Calculated properties

Task: estimate the vdW-DF-cx result for B2 CoAl (#221).
Answer: volume 11.3 Å³ per atom